DFT results

formula; space group; system; functional; result
Zr7W6O30; P3; -; DFT (r2SCAN); "volumetric mass density 6.175 g/cm³; avg. NN distance r_NN 1.943 Å; cell length a 5.455 Å; unit-cell parameter c 23.19 Å"
TiMoTaC3; C2/c; -; DFT (r2SCAN); "volumetric mass density 9.464 g/cm³; avg. NN distance r_NN 2.174 Å; cell length a 5.367 Å; lattice parameter b 9.317 Å; unit-cell parameter c 5.373 Å; angle β between the conventional lattice vectors a and c 109.5 deg"
Mg6SSe2Te3; Pm; -; DFT (PBEsol); "volumetric mass density 3.455 g/cm³; avg. NN distance r_NN 2.586 Å; cell length a 7.503 Å; lattice parameter b 4.345 Å; unit-cell parameter c 10.60 Å; angle β between the conventional lattice vectors a and c 90.61 deg"
Ag4Ga4S6TeSe; P1; -; DFT (r2SCAN); "volumetric mass density 5.031 g/cm³; avg. NN distance r_NN 2.383 Å; cell length a 6.683 Å; lattice parameter b 6.815 Å; unit-cell parameter c 8.296 Å; mean distance between the gallium site and the 4 closest atoms 2.348 Å"
HfPtSe2Te2; P3m1; -; r²SCAN+D3(BJ); "volumetric mass density 8.354 g/cm³; avg. NN distance r_NN 2.663 Å; cell length a 3.856 Å; unit-cell parameter c 12.14 Å; mean distance between the hafnium site and the 6 closest atoms 2.770 Å"
Ga4Fe4C; I4/mmm; -; DFT (PBEsol); "volumetric mass density 8.049 g/cm³; avg. NN distance r_NN 2.090 Å; cell length a 5.841 Å; unit-cell parameter c 6.220 Å; mean distance between the carbon site and the 2 closest atoms 1.720 Å"
InPbTeF; P4/nmm; -; DFT (PBEsol); "volumetric mass density 7.831 g/cm³; avg. NN distance r_NN 2.858 Å; cell length a 4.198 Å; unit-cell parameter c 11.28 Å; mean distance between the indium site and the 8 closest atoms 3.163 Å"
Ru3Pd3Al5Ge; Cmm2; -; DFT (r2SCAN); "volumetric mass density 8.372 g/cm³; avg. NN distance r_NN 2.564 Å; cell length a 4.307 Å; lattice parameter b 12.92 Å; unit-cell parameter c 5.918 Å; mean distance between the germanium site and the 14 closest atoms 2.791 Å"
L12 NbCo3; Pm-3m; -1.6% uniaxial strain along [001]; DFT (r2SCAN); "volumetric mass density 9.647 g/cm³; avg. NN distance r_NN 2.533 Å; shortest Nb–neighbor distance in the first coordination shell 2.533 Å; distance from niobium to the furthest atom in its first coordination sphere 2.560 Å; average transverse strain 0.528 %"
Zr2VTe4; P-1; -; DFT (PBEsol); "volumetric mass density 7.155 g/cm³; avg. NN distance r_NN 2.756 Å; cell length a 3.824 Å; lattice parameter b 6.841 Å; unit-cell parameter c 7.641 Å; mean distance between the zirconium site and the 6 closest atoms 2.899 Å"
Cu2HgGeSeTe3; Cm; -; DFT (PBEsol); "volumetric mass density 6.710 g/cm³; avg. NN distance r_NN 2.494 Å; cell length a 8.549 Å; lattice parameter b 8.554 Å; unit-cell parameter c 7.200 Å; angle β between the conventional lattice vectors a and c 125.9 deg"
BeCu2GeO4; I-4; -; DFT (r2SCAN); "volumetric mass density 5.549 g/cm³; avg. NN distance r_NN 1.774 Å; cell length a 4.529 Å; unit-cell parameter c 7.958 Å; mean distance between the copper site and the 4 closest atoms 2.105 Å"